Compound & Symmetry & Case & experiment & Theory & Remark & Result \\
\hline
Ge4SSe2Te & Pm & - & - & rVV10 & - & hole effective mass (harmonic mean over directions) 0.481 m0; shear modulus (VRH average) 13.62 GPa; Young's modulus (Voigt–Reuss–Hill average) 34.98 GPa; ν$_{H}$ 0.284 \\
GeSiN$_{2}$O & Cm, #8 & uniaxially strained by +0.5% along [100] & - & GGA-PBEsol & doubtful & hole effective mass (harmonic mean over directions) 2.976 m0 \\
MgPbGe$_{2}$N$_{4}$ & Cm, #8 & - & - & revTPSS & doubtful & hole effective mass (harmonic mean over directions) 0.712 m0 \\
Cs$_{2}$ScTlCl$_{6}$ & Fm-3m, #225 & biaxially strained by +1.6% in the (001) plane, cell otherwise fixed & - & LDA & - & hole effective mass (harmonic mean over directions) 0.620 m0; E(ε) − E(0) 3.411 meV/atom; avg. in-plane stress (+ = tension) 1.050 GPa \\
ordered Cd$_{0.5}$Mg$_{0.5}$Te & P3m1, #156 & - & - & GGA-PBEsol & - & hole effective mass (harmonic mean over directions) 0.293 m0 \\
K2AgAlCl6 & Fm-3m & -0.8% biaxial strain in the (001) plane & - & GGA-PBEsol & doubtful & hole effective mass (harmonic mean over directions) 0.971 m0 \\
InBNAs & P-6m2, #187 & - & - & PBE+D3(BJ) & doubtful & hole effective mass (harmonic mean over directions) 0.231 m0 \\
Pb$_{2}$TiSnO$_{6}$ & P4mm, #99 & - & - & GGA-PBEsol & - & hole effective mass (harmonic mean over directions) 0.664 m0 \\
Mg$_{2}$SnGeO$_{6}$ & R3, #146 & - & - & GGA-PBE & - & hole effective mass (harmonic mean over directions) 1.964 m0 \\
SnWO$_{5}$ & Cm, #8 & - & - & WC & doubtful & hole effective mass (harmonic mean over directions) 5.834 m0 \\
ordered AlP$_{0.8}$As$_{0.2}$ & I-4, #82 & - & - & GGA-PBE & - & hole effective mass (harmonic mean over directions) 0.331 m0 \\
SnGeSi$_{4}$ & C222, #21 & - & - & LDA & - & hole effective mass (harmonic mean over directions) 0.159 m0 \\
AlB$_{7}$As$_{8}$ & Pmm2, #25 & - & - & r²SCAN+D4 & - & hole effective mass (harmonic mean over directions) 0.378 m0 \\
KAs$_{4}$O$_{6}$I & P6/mmm, #191 & biaxially strained by +1% in the (0001) plane & - & SCAN & - & hole effective mass (harmonic mean over directions) 1.132 m0 \\
InBGaAl$_{2}$N$_{5}$ & R3m, #160 & - & - & r²SCAN & - & hole effective mass (harmonic mean over directions) 0.696 m0 \\
Mg3Cd4HgS8 & Pm & - & - & PW91 & - & hole effective mass (harmonic mean over directions) 0.458 m0 \\
Rb$_{2}$TaNbO$_{6}$ & Pm, #6 & - & - & BLYP & - & hole effective mass (harmonic mean over directions) 1.661 m0 \\
TiSiC$_{2}$ & P6$_{3}$mc, #186 & biaxially strained by +3% in the (0001) plane & - & mBJ & - & hole effective mass (harmonic mean over directions) 0.699 m0 \\
ordered Hf$_{0.5}$Zr$_{0.5}$O$_{2}$ & Pc, #7 & - & - & LDA+U & - & hole effective mass (harmonic mean over directions) 1.742 m0 \\
Bi$_{2}$Te$_{2}$Se & - & sheet & - & PBE+D3 & - & hole effective mass (harmonic mean over directions) 0.328 m0 \\
Mg$_{2}$TiSiO$_{6}$ & R3, #146 & uniaxially strained by -3% along [1-100] & - & GGA-PBE & - & hole effective mass (harmonic mean over directions) 1.549 m0; E(ε) − E(0) 8.217 meV/atom; stress along the uniaxial loading direction (positive for tension) -8.841 GPa \\
PbHgS$_{2}$ & R3m, #160 & - & - & PBE+D3(BJ) & - & hole effective mass (harmonic mean over directions) 0.476 m0 \\
TiO$_{2}$(B) & - & - & TiO2 (anatase, I41/amd): hole mass 0.8 m_e (298 K) & GGA-PBE & doubtful & hole effective mass (harmonic mean over directions) 3.687 m0 \\
GeSnS$_{2}$Se$_{2}$ & - & sheet, uniaxial strain of -1.2% parallel to the shortest primitive vector & - & GLLB-SC & - & hole effective mass (harmonic mean over directions) 0.445 m0 \\
ScYAl$_{2}$O$_{6}$ & P-3m1, #164 & biaxially strained by -3% in the (0001) plane, cell otherwise fixed & - & LDA & - & hole effective mass (harmonic mean over directions) 1.145 m0 \\
Ge$_{2}$SnTiO$_{6}$ & P4/mmm, #123 & - & - & GGA-PBEsol & doubtful & hole effective mass (harmonic mean over directions) 1.322 m0 \\
ordered MoS$_{0.25}$Se$_{1.75}$ & Pm, #6 & biaxially strained by -1.5% in the (001) plane & - & LDA & - & hole effective mass (harmonic mean over directions) 1.035 m0 \\
AlAsS$_{2}$Se$_{2}$ & P-4, #81 & - & - & PBE+D3(BJ) & doubtful: the differences between the cells may be largely numerical noise or rounding & hole effective mass (harmonic mean over directions) 0.663 m0 \\
Sn4SeS7 & - & sheet & - & rVV10 & - & hole effective mass (harmonic mean over directions) 0.519 m0 \\
BaPbHf$_{2}$O$_{6}$ & P4/mmm, #123 & sheared by +2.25% between the [110] and [001] axes & - & GGA-PBEsol & doubtful & hole effective mass (harmonic mean over directions) 1.516 m0 \\
B$_{6}$N$_{5}$P & R3, #146 & biaxially strained by -2.4% in the (0001) plane & - & GGA-PBEsol & - & hole effective mass (harmonic mean over directions) 0.757 m0; E(ε) − E(0) 23.12 meV/atom; avg. in-plane stress (+ = tension) -23.41 GPa \\
TaNbO$_{5}$ & Pmn2$_{1}$, #31 & biaxially strained by -1.5% in the (001) plane & - & LDA & - & hole effective mass (harmonic mean over directions) 2.159 m0; avg. in-plane stress (+ = tension) -5.620 GPa \\